First-principles data

| Compound | Space group | Case | Functional | Remark | Result |
|---|---|---|---|---|---|
| IrWO5 | Amm2 | neutral point defect Li(i), simulation box of 28 atoms | r²SCAN | - | density of states within about 0.4 eV of the Fermi energy 0.264 states/eV per atom |
| InGaSe2 | R3m | - | GGA-PBE | doubtful: it includes the strain energy of another functional's geometry | formation energy -0.5 eV/atom |
| Pb2SnSiO6 | R-3 | - | PBE+D3 | - | CBM effective mass 0.46 m0 |
| BaSrTiHfO6 | I-4 | - | RPBE | doubtful: it includes the strain energy of another functional's geometry | enthalpy of mixing ΔH_mix from the I4/m end members Sr2TiHfO6 and Ba2TiHfO6 8.848 meV per atom |
| (010)-oriented CoV2Se4 surface | C2/m | slab thickness = 5.0 Å | r²SCAN | - | density of states within about 0.2 eV of the Fermi energy 0.291 states/eV per atom; spin polarization near EF 19.67 %; largest on-site spin moment 1.645 Bohr magnetons |
| LiBiCl4 | C2/m | sheet, 1-layer slab | RPBE+D3 | doubtful: it includes the strain energy of another functional's geometry | formation energy -1.3 eV/atom |
| Rh2Sn | Pnma | (010) surface, 8.4 Å film | GGA-PBEsol | - | avg. NN distance rNN 2.619 Å; slab thickness d between the centres of the outermost atoms 6.605 Å; closest atom–atom distance 2.586 Å |
| chalcopyrite AgInS2 | I-42d | (110) surface, 8.2 Å film | HSE06@PBE | - | electron affinity 4.4 eV |